GGA-PBEsol predicts that VCa3N3(001) surface (Cmcm, No. 63) (12.5-Å-thick slab) has a surface energy γ of 0.92 J/m².
r2SCAN meta-GGA predicts that Ru3TaTi2 (Cmmm, No. 65) has a mean density of states in a window of roughly ±0.2 eV centred on EF of 0.572 states/eV per atom.
DFT-LDA gives a K dopant on a Sr site in AuSrP (P2_13, No. 198) (substituted fraction x = 1/8) (remark: doubtful: it includes the strain energy of another functional's geometry) a ΔE_sub of 1.58 eV.
optB86b-vdW predicts that a neutral vacancy on the Cl sublattice in AuRb2Cl (R-3m, No. 166) (cell size N_atoms = 28) (remark: doubtful: the moment doesn't fit the electron count, so bands are partly filled on this k-mesh) has a total spin moment ms of the cell of 0.752 μB and a largest single-site spin moment (m_max) of 0.007 μB.